GeTe2 (C2/c), (001) surface, 20.1 Å film
functional: HSE12s
remark: doubtful: this k-mesh is coarse for a metal
ionisation energy: 5.72 eV

CsAuClF2 (C2/m), (010) surface, 9.8 Å film
functional: HSEsol
ionisation energy: 7.13 eV

Sn2GeSi (P21/m), (001) facet, H-capped slab of thickness 7.0 Å
functional: HSE12s
ionisation energy: 4.99 eV

Cu2HgGeS3Se (Cm), (010) surface, 11.7 Å film
functional: DFT (r2SCAN)
ionisation energy: 5.65 eV

YBiO3 (R-3), (10-11) facet, film 9.8 angstroms in thickness
functional: DFT (LDA)
ionisation energy: 5.85 eV

Cs2S (Pnma), (110) surface, 13.5 Å film
functional: hybrid DFT (HSE06)
ionisation energy: 3.08 eV

Lu2Te3 (R-3), (11-20) facet, film 11.0 angstroms in thickness
functional: hybrid DFT (HSE06)
ionisation energy: 6.08 eV

AcZnPO (P4/nmm), (100) facet, film 14.3 angstroms in thickness
functional: mBEEF
ionisation energy: 4.05 eV

scheelite-type LuVO4 (I41/a), (101) facet, film 9.0 angstroms in thickness
functional: HSE12s
ionisation energy: 7.39 eV

GaSb (P42/mnm), (001) surface, 8.7 Å film
functional: vdW-DF2
ionisation energy: 5.09 eV
measured: GaSb (F-43m): ionisation energy = 4.76 eV

TiVO4 (Pmma), (110) facet, film 7.9 angstroms in thickness
functional: hybrid DFT (HSE06)
ionisation energy: 5.16 eV

SrCaMgAsSb (Cmc21), (100) facet, film 6.7 angstroms in thickness
functional: DFT-PBEsol
ionisation energy: 3.75 eV

Ba2V2O7 (C2/m), (110) facet, film 12.3 angstroms in thickness
functional: HSE12s
ionisation energy: 6.94 eV

WSi2O6 (C2/c), (001) facet, film 4.8 angstroms in thickness
functional: r2SCAN+rVV10
ionisation energy: 5.47 eV

BaMnAs2O8 (C2/m), (110) facet, film 8.9 angstroms in thickness
functional: r2SCAN+rVV10
remark: not the ground state
ionisation energy: 6.58 eV

Mg2BN2Br, (010)-cut slab, approx. thickness 10 Å, Ga instead of the outermost B
functional: DFT-PBEsol
ionisation energy: 5.04 eV